DFT results

At the DFT-PBEsol level, SrTiO3 (perovskite, 8 f.u. cell, 6 Nd in place of Sr, 6 Al in place of Ti) (one quasi-random cell, stress-free, space group Amm2, pseudocubic axes a ≤ b ≤ c) (remark: not checked against measurements) shows an a-axis lattice constant of 3.770 Å, a b lattice parameter of 3.791 Å, a lattice constant c of 3.791 Å, a cell volume divided by the number of formula units of 54.18 Å³, a mean metal–anion–metal bridging angle between octahedra of 163.8 ° and a max. cell-angle deviation from 90° of 0.5 °.
According to HSE06 ΔSCF on r2SCAN geometries, Y on Al's site next to a vacancy of O in alpha-Al2O3 in R-3c (charge +2, atom: O with 3 Al at 1.78 to 1.94 Å and 1 Y at 2.18 Å, 1.8 Å from the defect) (remark: such values missed their lab check) has an O 1s core-level shift relative to the perfect crystal of 0.82 eV.
At the hybrid DFT (HSE06) level, a Mn–Zn defect pair (Mn(Ga)–Zn(Ga)) in wurtzite GaN in P6_3mc (charge 0, spin 3/2, about Cs symmetry, nucleus: Ga with 4 N at 1.93 to 2.00 Å, 3.18 Å from the atom with the most spin) (remark: the isotropic part lacks core polarization) shows a Fermi contact term for ⁶⁹Ga of 18.6 MHz and a dipolar hyperfine coupling T(⁶⁹Ga) (A∥ = A_iso + 2T) of 0.89 MHz.
At the ωB97M-V//r2SCAN+rVV10 level, BF3 on bare tetragonal rutile SnO2(110) (adsorbed without dissociation, 0.78/nm²) (remark: not checked against measurements; depends on the slab's thickness; at best metastable, as a reacted form is lower in r2SCAN+rVV10) shows an adsorption energy (negative if bound) of -1.05 eV.
According to DFT (r2SCAN), SnS-type Janus monolayer Ge2SSe having Ge–S atoms on the top face and Ge–Se atoms on the bottom face (displacement switched to the zigzag direction, polar lattice kept) (remark: not checked against measurements; the gap closes away from the polar form, so it's sensitive to the k-mesh) has an energy difference ΔE relative to the polar phase of 866.62 meV per 4-atom cell.
At the PBE0-D3(BJ) on r2SCAN+rVV10 geometries level, the reaction Si-O + CH3OH → Si-OCH3 + H-O of one molecule with one Si-O bond in a-HfSiO4 (one typical bond, r(Si–O) = 1.66 Å, CN(attacked Si) = 4 O, CN(leaving O) = 1 Si + 2 Hf, θ at O = 100°, 101° relative to the bond) (remark: not checked against measurements; a learned potential made the glass; other bonds change too; the search is unsure in glasses with a metal) shows an E(pre-reaction complex) − E(empty glass) − E(free molecule) of -0.41 eV.
According to r2SCAN+rVV10, the reaction HCl(g) → Cl(surface) + 1/2 H2(g) on Cl-covered Si(111) at 2.6 Cl atoms/nm², starting from the clean (2×2) reconstruction with adatoms and rest atoms (1.53 nm² supercell) (remark: this method missed its lab check on metals; a rebuilt layer, which a real surface needn't reach) has a mean reaction energy between zero coverage and this coverage of -1.93 eV.
According to TASK, V_O near the HfO2/GaN(0001) interface (3.3 Å into amorphous HfO2 from interface 1 (Ga face, (0001), of GaN), site bonded to 4 Hf) (remark: one site in one model; shallow levels aren't counted; the defect moves or rebonds away from this site; a lower structure may be missing) has a stable charge state q for EF anywhere in the GaN band gap of 2 e.